1. HgPbS2 (C2/m): r2SCAN+rVV10 enthalpy of formation -0.43 eV/atom
2. RhCu2Ag2 (C2/m): AM05 enthalpy of formation 0.17 eV/atom
3. ordered Hf0.5Zr0.5O2 (P-4m2), (1,1) superlattice: DFT-r2SCAN (remark: doubtful) lattice thermal conductivity perpendicular to the c axis at 300 K 3.922 W/m-K
4. AgAl4 (I4/mmm): EAM (force field) lowest zone-centre optic mode frequency (negative when imaginary) 79.03 cm^-1
5. TiRhAl5 (P4/mmm): DFT-r2SCAN volumetric mass density 4.244 g/cc, average nearest-neighbor distance ⟨dNN⟩ 2.576 angstrom, a 4.119 angstrom, cell length c 6.589 angstrom, average distance from the Rh site to its 8 nearest neighbors 2.484 angstrom
6. ordered Mg0.5Zn0.5O (P-6m2): SevenNet-l3i5+D3(BJ) (machine-learned potential) volume 11.3 Å³/atom
7. InZn4La (Cmmm): DFT-PBEsol polycrystalline P-wave velocity 4.215 km/s, isotropic aggregate VS 2.362 km/s, Debye temperature from elastic constants 293.9 K
8. ordered ZnSiP1.5Sb0.5 (C2): DFT-r2SCAN (remark: doubtful) average high-frequency dielectric constant 10.86, polarization-averaged long-wavelength refractive index 3.296
9. Al5Hf (Cmmm), -1% axial strain in the [001] direction: WC+SOC mean density of states in a window of roughly ±0.2 eV centred on EF 0.519 states/eV per atom
10. TiZrHfN3 (C2): DFT-r2SCAN mean density of states in a window of roughly ±0.4 eV centred on EF 0.386 states/eV per atom
11. ZnCuSr2O4 (P4/mmm), biaxially strained by +1% in the (001) plane: DFT-HSE06 computed electronic band gap 0.00 eV
12. dihafnium sulfide (P6_3/mmc), biaxially strained by -0.75% in the (0001) plane: DFT-PBEsol volume 18.7 Å³/atom
13. ZnCdMgTe3 (P6_3mc): PET-OMAD-S (machine-learned potential) modulus of rigidity (Hill average) 14.62 GPa, isotropic Young's modulus in the Voigt–Reuss–Hill (VRH) scheme 39.10 GPa, elastic constant C11 59.74 GPa, elastic constant C12 32.07 GPa, elastic constant C13 26.08 GPa, elastic constant C33 72.42 GPa
14. Li2NaInCl6 (R3), -0.8% biaxial strain in the (10-10) plane: r2SCAN+D3(BJ) strain energy 0.454 meV/atom, average in-plane normal stress (+ tensile, − compressive) -0.430 GPa
15. ordered TaZr0.5Ti0.5Si (C2/m): DFT-r2SCAN mean density of states in a window of roughly ±0.4 eV centred on EF 0.583 states/eV per atom, highest Γ-point phonon frequency of the simulation cell 414.7 cm^-1, alloy formation enthalpy from the I4/mmm parent compounds TaTiSi and TaZrSi 3.898 meV/atom
16. PdCuSr2Ba2O4Se2 (I-4m2): DFT (LDA) mean density of states in a window of roughly ±0.4 eV centred on EF 0.583 states/eV per atom
17. Ir2Au (Fd-3m), on the lattice of Ni2Au: AM05 computed electronic band gap 0.00 eV
18. Ti3GeO8 (C2/m): DFT-HSE06 computed Eg (direct) 3.015 eV
19. LaY2LuO6 (P3m1): DFT-r2SCAN (remark: without LO-TO splitting) highest phonon wavenumber at q = 0 (without LO–TO splitting) 555 cm^-1
20. In3As2 (P-3m1): DFT-PBEsol (remark: without LO-TO splitting) highest phonon wavenumber at q = 0 (without LO–TO splitting) 149 cm^-1
21. ordered InBr0.75Cl0.25 (Cm): SevenNet-l3i5 (machine-learned potential) isotropic aggregate VS 0.871 km/s, Debye temperature from elastic constants 89.36 K
22. ordered MgS0.5Te0.5 (P3m1): DFT-HSE06 computed electronic band gap 2.38 eV
23. PbSrBa2S4 (P2/m): PET-MAD-S 1.6 (machine-learned potential) volume 30.0 Å³/atom
24. RbI2 (C2/m), on the lattice of CsI2: vdW-DF2 computed electronic band gap 1.40 eV
25. YO2 (C2/m): CAM-B3LYP computed electronic band gap 9.27 eV
26. SnAlMn (I4mm): DFT-PBEsol enthalpy of formation 0.01 eV/atom
27. Ti2HfSiC4 (P3m1): DFT-PBEsol enthalpy of formation -0.16 eV/atom
28. Zn5HgS2Te4 (P3m1): DFT-HSE06 electron effective mass 0.12 m₀
29. Pt2SnS2Se4 (Cm): rVV10 bulk modulus B 43 GPa
30. Ni5Ag (Pmmm): WC (remark: doubtful: it includes the strain energy of another functional's geometry) enthalpy of formation 0.16 eV/atom
31. Au3RhHf2 (P4mm), +1% axial strain in the [110] direction: LAK mean density of states in a window of roughly ±0.2 eV centred on EF 0.405 states/eV per atom
32. AlTlZnSe3Te (P1): DFT-PBEsol bulk modulus B 35 GPa